Compound; Functional; Volume [Å³ per atom]
pyrochlore La2Hf2O7; PET-OMAD-S (machine-learned potential); 14